DFT results

[Cr(C2H3N3)(OH)(H2O)4]²⁺(aq), octahedral, quartet, ligand bound by 1 ring N, protonated at ring N; ligand, in any protonation state: 1,2,4-triazole by ωB97M-V/SMD//B3LYP-D4 with no outer waters => HOMO energy -10.279 eV, E_LUMO (possibly a diffuse state) 0.263 eV, solvation free energy (continuum model) -861.4 kJ mol⁻¹, electric dipole moment μ (centre-of-mass origin) 5.55 D
gaseous AsF, name: arsenic monofluoride by r2SCAN-D4//ωB97X-D3(BJ) (remark: not checked against measurements) => vertical IP 9.55 eV, AIE 9.47 eV, electron affinity (vertical) 0.87 eV, EA (adiabatic) 0.97 eV, anion VDE 1.06 eV
TaN (tantalum nitride) [No. 187], freestanding 1.88-nm-thick (0001)-oriented thin film, 13 atomic planes thick, tantalum outermost on each side by RPBE on rescaled r2SCAN geometries (remark: functionals differ widely on its moments) => electronic density of states at the Fermi energy, N(EF) 0.268 states/(eV atom)
bare Mo(110) slab, surface Mo atom (bonded to 10 Mo, and to Ga of the adsorbate; 0.1 Å above the adsorbate-free surface's top heavy atom; one of 3 alike) beside reacted GaCl3 (split into Ga (on Mo) and 3 × Cl (on Mo)), 0.89 nm⁻² coverage by RPBE ΔSCF on r2SCAN+rVV10 geometries (remark: its lab check passed, but had no case like this; other products may be lower) => Mo 3d5/2 core-level binding energy relative to EF (calibrated against one experimental peak) 227.69 eV, ΔBE(Mo 3d5/2) vs. the substrate peak -0.21 eV
IrCuB (iridium copper boride) [No. 43], relaxed using the r2SCAN functional, c the shortest axis and b the longest by r2SCAN + Boltzmann transport with a constant mean free path (remark: this method missed its lab check; the bands' parts of the mean Hall coefficient nearly cancel, so unequal scattering could change even its sign) => effective carrier density derived from the magnitude of the averaged Hall coefficient at 295 K 2.40 ×10²² cm⁻³, Hall mobility at 295 K divided by the mean free path in nm 0.687 cm²/(V s)
gas-phase reaction InMe2(NHMe) → InHMe2 + HN=CH2 by CCSD(T)//PBE0-D3(BJ) (remark: not checked against measurements) => enthalpy change of the reaction at 298 K 123.8 kJ mol⁻¹
bare Co(0001) slab, surface Co atom (bonded to H and 9 Co, and to C of the adsorbate; 0.1 Å above the adsorbate-free surface's top heavy atom) beside reacted Pt(MeCp)Me3 (split into C7H10Pt (on Co) and 2 × CH3 (on Co)), 1.19 nm⁻² coverage by r2SCAN ΔSCF on r2SCAN+rVV10 geometries (remark: its lab check passed, but had no case like this; other products may be lower; about the mean of a spin-split line) => ΔBE(Co 2p3/2) vs. the substrate peak -0.02 eV, Co 2p3/2 initial-state shift vs. the substrate line -0.10 eV, Co 2p3/2 core-level shift from the substrate line (final-state part only) 0.08 eV
free-standing SnO2 in the rutile structure (P42/mnm, (100) slab, thickness = 6 cation layers), 2×1 slab, coverage of 2 NH3 per 30 Å² on each face by one-shot HSE06 on r2SCAN+rVV10 orbitals and geometries (remark: not checked against measurements; sensitive to the arrangement of H; the k-mesh can miss a band edge) => ionization energy averaged over both surfaces 5.79 eV